Compound & Symmetry & Case & Functional & Result \\
\hline
Rb2KPOS3 & Cm & - & r2SCAN & mass per unit volume 2.74 g/cc; cohesive energy of the solid 3.64 eV/atom \\
CsIn3O5 & Pmmm & - & r2SCAN & magnetic moment per atom 0.00 μB per atom \\
TaHgS2 & Pbcm & wavelength: 835, thickness: 10 & r2SCAN & CIELAB red–green component 6; b* (yellowness/blueness) -8; CIELAB chroma C*_ab 10; solar absorptivity of a planar surface 60 %; light transmittance τ_v of a layer of thickness 10 nm under daylight illumination 72 %; hyperbolic bandwidth 1.49 eV \\
double perovskite Ca2NaIO6 & - & - & r2SCAN & formation energy per atom -1.98 eV/atom \\